Computed values

Sn5BF13 in P21/c by r²SCAN+rVV10 => mean Bader charge (Sn) 1.63 e, mean Bader charge (B) 2.52 e, mean Bader charge (F) -0.82 e
K2GeO2S in C2/m by r²SCAN shifted to the HSE06 gap => refractive index at long wavelengths 1.73, electronic permittivity 2.98, refractive index at 589 nm 1.76, birefringence at long wavelengths 0.169, birefringence at 589 nm 0.188, Abbe number 31
Sn4CoLa2 in Amm2 by r2SCAN => resistivity times mean free path along worst axis 81.3 ×10⁻¹⁶ Ω m²
Co2Ca2Si2C in C2/m by r2SCAN => electrons per atom (filled shells, Co 3d) 7.9, band centre from the Fermi level (filled shells, Co 3d) -2.49 eV, electrons per atom (filled shells, Si 3p) 3.3, band centre from the Fermi level (filled shells, Si 3p) -3.07 eV, electrons per atom (filled shells, C 2p) 3.4, band centre from the Fermi level (filled shells, C 2p) -3.92 eV
Ga2CaSr2Ge2 in Immm by r2SCAN => energy of formation -0.67 eV/atom
ZnEuSrTe3 in Cmcm by r²SCAN+rVV10 => net moment 1.17 μB/atom
SrAu2SiTe4 in I222 by r²SCAN+rVV10 => electron density of states mass 0.34 m_e, effective density of conduction states at 300 K 5e+18 per cm³, distance to the next conduction band 1.61 eV, hole mass 0.38 m_e, hole density of states mass 0.70 m_e, effective density of valence states at 300 K 1.5e+19 per cm³
V2Ti3P3 in P63/mcm by r2SCAN => interband ε2 (0.5 eV) 98, interband ε2 (0.75 eV) 55, interband ε2 (1 eV) 43, interband ε2 (1.25 eV) 32, interband ε2 (1.5 eV) 27, interband ε2 (2 eV) 23
MgCr3S6O24 in R3 by r²SCAN+U => mean electron mass 14.00 m_e
Ti5Ge2As2 in Cmce by r2SCAN => shear modulus 64.2 GPa, Young's modulus 167 GPa, Poisson ratio 0.30, density 6.09 g/cm³, hydrostatic bulk modulus 138 GPa, universal anisotropy index 2.2
Ag2GeTe3 in Cc by r²SCAN+rVV10 => mean Bader basin volume (Ag) 24.9 Å³, mean Bader basin volume (Ge) 21.2 Å³, mean Bader basin volume (Te) 37.4 Å³
SnRhNi in P4/nmm by r2SCAN => interband ε2 (0.5 eV) 47, interband ε2 (0.75 eV) 41, interband ε2 (1 eV) 26, interband ε2 (1.25 eV) 19, interband ε2 (1.5 eV) 21, interband ε2 (2 eV) 20
HgMg2LiF8 in Cmmm by HSE06 => calculated least direct gap 1.74 eV, calculated band gap with spin-orbit coupling 1.72 eV
Au4SrTe in F-43m by r2SCAN => states at the Fermi level 0.005 per eV per atom
Al5Au3Y2 in Cmc21 by r2SCAN => plasma frequency 3.30 eV, rms Fermi velocity 5.28 ×10⁵ m/s, resistivity times mean free path 25.4 ×10⁻¹⁶ Ω m², lowest plasma frequency 1.41 eV, highest plasma frequency 4.79 eV, resistivity times mean free path along best axis 12.3 ×10⁻¹⁶ Ω m²
InCo2NaF8 in Cmmm by r²SCAN+U => electron mass (along a) 0.56 m_e, electron mass (along b) 0.58 m_e, electron mass (along c) 0.65 m_e